Within RPBE//rev-vdW-DF2, the CH<sub>3</sub>CH(CH<sub>3</sub>)CH<sub>3</sub>* → CH<sub>3</sub>CH(CH<sub>2</sub>)CH<sub>3</sub>* + H* step on Al-terminated D0₂₃-ZrAl<sub>3</sub>(110) is found to have a transition-state energy referenced to the vapor-phase reactant of 1.70 eV. Within transition-state theory with Eckart tunneling on PW6B95-D3(BJ)//ωB97X-D3(BJ), the gas-phase abstraction Ir(cod)Cp + OH → Ir(cyclo[CH2CH2CHCHCH2CHCHCH])Cp + H2O (cod: 1,5-cyclooctadiene) (remark: not checked against measurements; overstated, as the saddle lies below the reactants) is found to have a log10 k<sub>HPL</sub> at 100 °C (k in cm³/molecule/s) of -10.0, a log10 k<sub>HPL</sub> at 200 °C (k in cm³/molecule/s) of -10.6, a log10 k<sub>HPL</sub> at 300 °C (k in cm³/molecule/s) of -11.1 and a log10 k<sub>HPL</sub> at 400 °C (k in cm³/molecule/s) of -11.3. Within HSE06 on r²SCAN geometries, an O atom (bonded to 1 In and 2 Ga; to 3 In and 1 Ga without the defect; 2.78 Å from the defect) at an O vacancy with one H 2.8 Å away (charge -1; as H on metal; the missing O was bonded to 3 In; the metals nearest to the vacant site are In at 1.9 Å, In at 2.0 Å, In at 2.5 Å, In at 3.1 Å and In at 3.2 Å) in a-InGaZnO (In:Ga:Zn = 4:2:3) (remark: such values missed their lab check; a learned potential made the glass; metals trap two of the electrons, and in HSE06 such forms are almost never as stable as charge +1) is found to have an oxygen-17 quadrupolar coupling C_Q of 3.01 MHz. Within r²SCAN on r²SCAN+rVV10 geometries, a polar o-phase (Pca21) HfO<sub>2</sub> (111) film with 6 layers of metal ions and vacuum on both sides (1 Si_Hf per 1×2 surface cell (90 Å²) in cation layer 1 from the P+ surface, 2 × (OH⁻ on P+, H⁺ on P−) adsorbed per cell, polar axis ∥ [001]) (remark: the same calculation in r2SCAN+rVV10 missed its lab check) is found to have a segregation energy relative to the film center (negative = favorable) of -1.715 eV per Si. A P interstitial (P<sub>i</sub>) in titanium monosilicide (#62) (PH<sub>3</sub> and H<sub>2</sub> partial pressures of 1 bar each, compound formation neglected) was studied in r²SCAN+rVV10 on rescaled r²SCAN geometries (remark: not checked against measurements), where its log10 of the equilibrium concentration of dissolved P in atoms per host atom at 100 °C equals -37.7, its log10 of the equilibrium concentration of dissolved P in atoms per host atom at 400 °C equals -20.7 and its log10 of the equilibrium concentration of dissolved P in atoms per host atom at 800 °C equals -12.7. The Si–W complex (Si<sub>Hf</sub>–W<sub>Hf</sub>) in hafnium zirconate (#7) (polar orthorhombic phase, Hf and Zr in alternate (001) planes, charge 0, spin 1, about C1 symmetry, nucleus: Zr with 7 O at 2.11 to 2.30 Å, 3.36 Å from the atom with the most spin) was studied in PBEsol on HSE06 geometries (remark: not checked against measurements), where its quadrupolar coupling constant of ⁹¹Zr equals -39.7 MHz. A B atom (in BH2; bonded to 2 H, and to 4 Ta of the surface) of the adsorbed product of the step BH3 → BH2* + H* on bare Ta(110) (coverage 0.81 per nm²) was studied in r²SCAN+rVV10 (remark: the product may have lower forms), where its B–H bond length equals 1.24 Å, its minimum B–Ta bond distance to the substrate equals 2.18 Å, its maximum B–Ta bond distance to the substrate equals 2.76 Å and its height z (z = 0 at the top heavy atom of the adsorbate-free surface) equals 1.5 Å. SiH<sub>3</sub>Cl on the Ni/Si-terminated (111) facet of NiSi after preadsorption of 1.9 Cp rings per nm² (1.54 nm² surface supercell) was studied in optB88-vdW//rev-vdW-DF2 (remark: the same calculation in rev-vdW-DF2 missed its lab check on clean surfaces; an adsorbed state may be short-lived; the clean surface's cell may differ in width; it binds differently on the clean surface), where its weakening of adsorption relative to the clean surface (positive if weaker) equals -0.04 eV. P42/nmc-phase HfO<sub>2</sub> whose cation sites are 3.12% Be and whose O sites are 1.56% vacant, the vacancies compensating the dopant (in-plane lattice fixed to the polar phase's (111) plane at -2% biaxial strain, most stable orientation of this phase, one Hf<sub>31</sub>BeO<sub>63</sub> special quasirandom structure) was studied in r²SCAN+rVV10 (remark: the tetragonal cell is distorted, and is tetragonal only on average), where its volume per cation equals 32.73 Å^3 and its mean in-plane stress (tensile positive) equals -2.5 GPa. the reaction Ni(EtCp)2(g) + 37/2 O2(g) → Ni(s) + 14 CO2(g) + 9 H2O(g) was studied in ωB97M-V with measured sublimation enthalpies (remark: this method missed its lab check), where its reaction enthalpy at 298 K equals -80.09 eV. The reaction O-W(NtBu)2(NMe2)* + H2 → O-WH(NtBu)2* + HNMe2 (co-reactant's ligand exchange; following O-H* + W(NtBu)2(NMe2)2 → O-W(NtBu)2(NMe2)* + HNMe2; the grafted W is bonded to one O of the surface) on α-cristobalite SiO<sub>2</sub>(101) with a single-silanol density of 4.9 nm⁻² (1.63 nm² surface cell) was studied in r²SCAN+rVV10, where its length of the new tungsten–hydrogen bond in the reaction product equals 1.70 Å. CH<sub>3</sub>OH(ads) → CH<sub>2</sub>OH(ads) + H(ads) on Ir(211) at a CO precoverage of 9.1 nm⁻² (1.09 nm² surface supercell) was studied in harmonic transition-state theory on RPBE//rev-vdW-DF2 (remark: the layer rearranges into a higher form than its reference, and a lower one may exist), where its 300 °C reverse rate constant per site at unit coverages, log10(k/s⁻¹) equals 8.8. tetragonal (P42/nmc) Hf0.5Zr0.5O2 with La on 12.5% of the cation sites and compensating vacancies on 3.12% of the O sites (clamped to the polar phase's (001) plane at 0% biaxial strain, in its own lowest orientation, one quasi-random Hf14Zr14La4O62 cell) was studied in r²SCAN+rVV10 (remark: the tetragonal cell is distorted, and is tetragonal only on average), where its mean in-plane stress (tensile positive) equals 1.8 GPa. Within ωB97X-D3(BJ), gaseous SeH(NEt2)⁺ (doublet, cation of: (diethylamido)hydridoselenium) (remark: the ion is at best metastable) is found to have a Se Hirshfeld charge of 0.38 e, a net Hirshfeld charge on the single-atom hydrogen ligand of the central selenium of 0.10 e, a net Hirshfeld charge on the diethylamide ligand of 0.53 e, a Hirshfeld spin population ρ<sub>spin</sub>(Se) of 0.37, an unpaired spin population on the terminal H of the central Se from Hirshfeld analysis of 0.01 and a Hirshfeld α − β electron population on the N(CH₂CH₃)₂ ligand of 0.62. An ordered monolayer of the phosphonic acid C11H25O3P (R-PO(OH)2 → RPO3H* + H*, R = undecyl, H* on a surface anion) on adsorbate-free GaN(10-10) (areal density 4.06 nm⁻², 2-molecule supercell) was studied in optB88-vdW on rev-vdW-DF2 geometries (remark: not checked against measurements; protons moved, so the layer isn't quite the equation's product), where its reaction energy per molecule relative to the uncoated surface and gas-phase molecules (negative = favorable) equals -5.64 eV. Within ωB97X-D3(BJ), gaseous SbH(tBu)2 (name: bis(tert-butyl)hydridoantimony) is found to have a ZPE correction of 6.846 eV. An O atom (bonded to 2 In and 2 Zn; 3.96 Å from the defect) at interstitial H (charge -1; as a hydroxyl; nearest metals Ga at 2.4 Å, Ga at 2.5 Å, In at 2.6 Å, In at 2.9 Å and Ga at 3.3 Å) in a-InGaZnO (In:Ga:Zn = 3:2:1) was studied in r2SCAN meta-GGA (remark: not checked against measurements; a learned potential made the glass; metals trap two of the electrons, and in HSE06 such forms are almost never as stable as charge +1; without the cell's charged background, about 0.2 eV higher per unit of positive charge; with the core hole its sign may differ), where its initial-state chemical shift of the O 1s binding energy from its mean in the defect-free film equals -0.12 eV and its initial-state O 1s core-level shift (CLS) from the same atom's binding energy in the pristine structure equals -0.06 eV. Cl occupying the oxygen site in amorphous 1:3:2 In-Ga-Zn oxide (O site, first coordination shell in the undefected structure: 2 Ga (1.82, 1.88 Å) + 1 Zn (1.94 Å)) was studied in HSE06 hybrid DFT (remark: a learned potential made the glass; not checked against measurements; one site in one model), where its Fermi level, counted upwards from the conduction band minimum, at which the ion takes two electrons and parts into a neutral O vacancy and a distant ion (charge +1) equals 0.10 eV. Within r2SCAN meta-GGA, a freestanding (112) thin film (t = 2.35 nm) of Al<sub>3</sub>Hf (#139) (TiAl3-type structure, 10-atomic-layer film) (remark: not checked against measurements) is found to have a per-atom excess energy E<sub>exc</sub> vs. bulk (0 K) of 0.148 eV per atom and an excess energy normalized by the nominal surface area at 0 K of 1.64 J m⁻². SiH<sub>4</sub>* dissociating into SiH<sub>3</sub>* and H* on Ru/Si-terminated RuSi (CsCl type) (110) precovered with 6.2 CO per square nanometre (0.97 nm² surface supercell) was studied in optB88-vdW//rev-vdW-DF2 (remark: not checked against measurements; it may split as it lands), where its Δ<sub>r</sub>E for separately adsorbed species equals -0.28 eV. The band of the O-H stretch of OH bonded to Ga and Zn (one mode per cell) at the reacting site after the step O-H* + O-AlCl2* → (O)2AlCl* + HCl (earlier: AlCl3 monomer binds at O-H and loses Cl as HCl) on amorphous InGaZnO<sub>4</sub> with 6.9 OH/nm² (1.2 nm² supercell) was studied in r²SCAN+rVV10 (remark: one small patch, and a learned potential made the glass; other bonds also changed, which the equation doesn't show; the product may have lower forms), where its bond length averaged over the stretching bonds equals 0.962 Å and its interatomic force constant along the bond axis, from the Cartesian Hessian equals 49.7 eV/Å². the H<sub>3</sub>PO<sub>4</sub>-facilitated splitting of the Si–N linkage of Si(NHSiH<sub>3</sub>)<sub>2</sub>F-NHSiH<sub>3</sub> (a molecular model of silicon nitride) by water in aqueous media (plus 3 explicit H2O, etchant conc. 1 M, proceeding associatively) was studied in ωB97M-V/SMD//B3LYP-D4 (remark: this method missed its lab check), where its electronic energy of the seventh transition state relative to the separated reactants (Si-N breaks) equals -27.6 kJ/mol. Within HSE06 hybrid DFT, interstitial H near the interface of Si3N4 on Si(111) (5.4 Å into the amorphous Si3N4 from interface 1, bonded to 1 N at charge +1, bonded to 1 Si at charge -1, Fermi level at the VBM of Si, against H2 molecules) (remark: one site in one model; not checked against measurements) is found to have an E^f (q = +1) of 0.07 eV. An As-on-O substitution (As<sub>O</sub>) in zinc(II) oxide (total spin moment of 0 μB in the +5 charge state and 1 μB in the +4 charge state, with a metastable structure in the +5 charge state) was studied in DD-r²SCAN (remark: it has rearranged away from the named sites; one charge is never the lowest (negative U); the same atoms are lower as another defect; an unsure charge correction), where its transition level (4+/5+) above E<sub>v</sub> equals 1.47 eV and its transition level (4+/5+) below E<sub>c</sub> equals 1.88 eV.